Computed values

compound; system; functional; remark; ΔE_ads per H2O vs. the bare slab (exothermic if negative) [eV]
a free-standing (010) film of 6 cation layers cut from polar orthorhombic (Pca21) ZrO2; polar axis c, with 2 H2O taken up on each face per 27 Å² cell; r2SCAN+rVV10; "this method missed its lab check; the bare film is only metastable"; -1.856